Computed values

Within r2SCAN with HSE06 band edges, Be vacancy in LiBeP [P4/nmm] (in the growth that favours it most) is found to have a formation energy E_f of the defect with charge +2 for a Fermi level at the top of the valence band of 2.26 eV, a formation energy E_f of the defect with charge 0 for a Fermi level at the top of the valence band of 1.88 eV and a formation energy E_f of the defect with charge -2 for a Fermi level at the top of the valence band of 2.39 eV.